Calculated properties

transition-state theory on RPBE with r2SCAN+rVV10's prefactor run on hydrogen adatom on platinum (111) (remark: the same calculation in r2SCAN+rVV10 missed its lab check on barriers; only a scale, as the barrier is under 3 kT) finished: single-path hopping rate in the most favourable direction at 25 °C = 7.5e+11 s⁻¹, single-path hopping rate in the most favourable direction at 100 °C = 1.3e+12 s⁻¹, single-path hopping rate in the most favourable direction at 250 °C = 2.6e+12 s⁻¹, single-path hopping rate in the most favourable direction at 400 °C = 3.7e+12 s⁻¹
B2GP-PLYP-D3(BJ)//ωB97X-D3(BJ) run on the gas-phase dissociative electron attachment e⁻ + SnCl2(AsH3) → SnCl(AsH3)⁻ (as loosely held pieces) + Cl (remark: not checked against measurements) finished: thermodynamic threshold energy at 0 K = 2.83 eV